Simulation summary

crystal; symmetry; system; functional; remark; result
MnZr3Sc3As2; P31m; point defect Zr_i⁰, 27-atom cell, from the pure elements; HSE; doubtful: it includes the strain energy of another functional's geometry; E_f 3.1 eV
(100) Zn2MgSe2Te surface; Imm2; 6.2 Å film; GGA-PBEsol; -; E_vac − E_CBM 3.6 eV
Ga3Pt4Ba2Sb; C222; point defect Sr_Ba, 1 in 6; HSE; -; average DOS within approximately ±0.4 eV of the Fermi level 0.314 states/eV per atom
CuAuNi2; I-4m2; point defect Au_Ni⁰ (site 1 of 2), 32-atom cell; GGA-PBEsol; -; "average DOS within approximately ±0.4 eV of the Fermi level 1.260 states/eV per atom; spin polarization P close to the Fermi level -28.90 %; net spin magnetisation per cell 4.283 Bohr magnetons; highest spin magnetic moment among all atomic sites 0.316 Bohr magnetons"